HSEsol+SOC gives a (010)-oriented surface of AgPt (space group Pmmn) (9.4 Å thick film) (remark: doubtful: the cells may differ in a second way, such as a distortion that only some of them made, so their differences needn't come from the stated change) an electronic density of states near the Fermi level (within about 0.2 eV) of 0.419 states/eV per atom.

DFT (PBEsol) predicts that a slab model of the (0001) surface of Au3Sb2 (thickness ≈ 8 Å) has an electronic density of states near the Fermi level (within about 0.2 eV) of 0.445 states/eV per atom.

hybrid DFT (HSE06) gives a (10-10)-oriented surface of InAgSr (space group P-62m) (13.5 Å thick film) an electronic density of states near the Fermi level (within about 0.2 eV) of 0.511 states/eV per atom.

hybrid DFT (HSE06) predicts that Zr4GeC2As (space group P-6m2) has an electronic density of states near the Fermi level (within about 0.2 eV) of 0.303 states/eV per atom.

vdW-DF3-opt2 predicts that a (11-20)-oriented surface of Y3C2 (space group R-3m) (9.0 Å thick film) has an electronic density of states near the Fermi level (within about 0.2 eV) of 0.445 states/eV per atom.

DFT (r2SCAN) gives a slab model of the (110) surface of MoNb8 (thickness ≈ 14 Å) an electronic density of states near the Fermi level (within about 0.2 eV) of 1.211 states/eV per atom.

DFT (PBEsol) predicts that a (100)-oriented surface of RuLaNAs (space group P4/nmm) (6.1 Å thick film) has an electronic density of states near the Fermi level (within about 0.2 eV) of 0.583 states/eV per atom.

DFT (r2SCAN) predicts that La2PdGa (space group P4/mmm) (remark: doubtful) has an electronic density of states near the Fermi level (within about 0.2 eV) of 0.573 states/eV per atom.

DFT (PBEsol) gives a (100)-oriented surface of NiCoSi4 (space group Pmmn) (7.5 Å thick film) an electronic density of states near the Fermi level (within about 0.2 eV) of 0.436 states/eV per atom.

AM05 predicts that a (10-10)-oriented surface of SnAuSc (space group P6_3mc) (15.7 Å thick film) has an electronic density of states near the Fermi level (within about 0.2 eV) of 0.370 states/eV per atom.

DFT (PBEsol) gives PtIr8 (space group I4/mmm) an electronic density of states near the Fermi level (within about 0.2 eV) of 1.008 states/eV per atom, a VRH shear modulus G of 220.9 GPa, an isotropic Young's modulus in the Voigt–Reuss–Hill (VRH) scheme of 553.7 GPa, a second-order elastic constant C11 of 685.1 GPa, a second-order elastic constant C12 of 181.8 GPa and a second-order elastic constant C13 of 254.1 GPa.

hybrid DFT (HSE06) gives a (010)-oriented surface of Nb3Ag2Se6Te (space group Amm2) (5.1 Å thick film) an electronic density of states near the Fermi level (within about 0.2 eV) of 0.333 states/eV per atom.

DFT (r2SCAN) predicts that a (001)-oriented surface of ZrScGe (space group P4/nmm) (7.5 Å thick film) has an electronic density of states near the Fermi level (within about 0.2 eV) of 0.505 states/eV per atom.

DFT (LDA) gives the (100) surface of CoNi2Si6 (space group C2/m) (7.6 Å film) an electronic density of states near the Fermi level (within about 0.2 eV) of 0.258 states/eV per atom.

hybrid DFT (HSE06) gives the (110) surface of Ru2PtNiAl4 (space group P4/mmm) (4.3 Å film) (remark: doubtful) an electronic density of states near the Fermi level (within about 0.2 eV) of 0.521 states/eV per atom.

DFT (r2SCAN) gives a (100)-oriented surface of Co2ErSi2 (space group I4/mmm) (3.8 Å thick film) an electronic density of states near the Fermi level (within about 0.2 eV) of 0.951 states/eV per atom, a spin polarization around the Fermi energy of -35.38 % and a highest spin moment of any atom of 2.737 μ_B.

DFT (PBEsol) gives a (100)-oriented surface of PtIrLaSi2 (space group P4/nmm) (4.2 Å thick film) an electronic density of states near the Fermi level (within about 0.2 eV) of 0.862 states/eV per atom.

mBEEF predicts that a (001)-oriented surface of InAu5Pd6 (space group Immm) (18.7 Å thick film) (remark: doubtful) has an electronic density of states near the Fermi level (within about 0.2 eV) of 0.460 states/eV per atom.

DFT (PBEsol) gives a (110)-oriented surface of CuAg5 (space group P4/mmm) (8.1 Å thick film) (remark: doubtful) an electronic density of states near the Fermi level (within about 0.2 eV) of 0.308 states/eV per atom.

DFT (PBEsol) predicts that a (010)-oriented surface of Mo2Si3C5 (space group Imm2) (15.3 Å thick film) has an electronic density of states near the Fermi level (within about 0.2 eV) of 0.541 states/eV per atom.

DFT (r2SCAN) gives a (100)-oriented surface of SnHfSe2Te2 (space group C2/m) (12.5 Å thick film) an electronic density of states near the Fermi level (within about 0.2 eV) of 0.304 states/eV per atom.

rev-vdW-DF2 predicts that a sheet of Zr3NbS8 (space group R-3m) (2 layers) has an electronic density of states near the Fermi level (within about 0.2 eV) of 0.384 states/eV per atom.

SG4 gives a slab model of the (100) surface of Sc4GeS3 (thickness ≈ 8 Å) (remark: doubtful) an electronic density of states near the Fermi level (within about 0.2 eV) of 0.328 states/eV per atom.

DFT (r2SCAN) gives a (110)-oriented surface of Zr5Se4 (space group I4/m) (14.6 Å thick film) an electronic density of states near the Fermi level (within about 0.2 eV) of 0.532 states/eV per atom.